Simulation summary

Q: What does HISS give for a neutral Cu vacancy defect (site 1 of 2) in tetragonal Cu3Sn (I4/mmm) (32-atom cell)?
A: The average DOS within approximately ±0.4 eV of the Fermi level is 0.182 states/eV per atom.

Task: estimate the r2SCAN+rVV10 result for a neutral Ru vacancy (site 2 of 3) in Sc4Ru3Pd (P4/mmm) (32-atom cell, from the pure elements).
Answer: E_f 1.1 eV

Q: What does PBEsol give for a Ti dopant on a Sc site in cubic ScCuZnAl (F-43m) (1 in 8)?
A: The lattice parameter along the a axis is 6.195 angstrom, the average distance from the dopant site to its 8 nearest neighbors is 2.622 angstrom and the change in average atomic volume is -0.967 %.

Q: What does PBEsol give for the (110) surface of Fe4Ge (I4/m) (8.7 Å film)?
A: The net magnetic moment μ is 1.8 Bohr magnetons per atom.